r2SCAN gives threefold-coordinated Si atom bonded to two Si and one O, close to the SiO$_2$/Si(001) interface (1.2 Å into the Si from interface 1, total charge 0, reaction: Si-H + HCl → Si-Cl + H2) (remark: one path at one site in one model; not checked against measurements) a backward barrier of 2.26 eV.